formula	case	theory	remark	result
La(SiH3)Cl2 → LaCl2 + SiH3 (gas phase)	-	ωB97M-V//ωB97X-D3(BJ)	not checked against measurements	energy required to break the bond at T = 0 K 2.45 eV
pair of neutral Mo and Tc atoms in vacuum	lowest-energy state found, with respect to the isolated atoms	scalar-relativistic ωB97M-V	not checked against measurements	interaction potential at an internuclear distance of 0.3 Å 10719.3 eV; interaction potential at an internuclear distance of 0.35 Å 7311.9 eV; interaction potential at an internuclear distance of 0.4 Å 5160.6 eV; interaction potential at an internuclear distance of 0.45 Å 3619.0 eV; interaction potential at an internuclear distance of 0.5 Å 2613.3 eV; interaction potential at an internuclear distance of 0.6 Å 1475.8 eV
dissociation of adsorbed SiCl into adsorbed Cl and Si on Ir(111)	-	optB88-vdW//rev-vdW-DF2	the same calculation in rev-vdW-DF2 missed its lab check	forward activation barrier from the adsorbed reactant 0.92 eV
wurtzite AlN with Zn on 16.7% of the cation sites and Hf on 16.7% of the cation sites	(0001) film at +3% biaxial strain, one quasi-random Al32Zn8Hf8N48 cell, single domain	r²SCAN+rVV10	not checked against measurements	piezoelectric stress coefficient e33 3.04 C m⁻²; piezoelectric stress coefficient e31 -0.49 C m⁻²; piezoelectric stress coefficient e15 -0.11 C m⁻²; effective thin-film piezoelectric coefficient e31,f -2.30 C m⁻²